Simulation summary

Formula  Symmetry  Theory  Remark  Alloy formation enthalpy from the P$\bar{3}$m1 parent compounds BaSrAg$_{2}$Sb$_{2}$ and BaSrAg$_{2}$As$_{2}$ [meV per atom]
Ba2Sr2Ag4SbAs3  Cm  AM05  doubtful: it includes the strain energy of another functional's geometry  8.387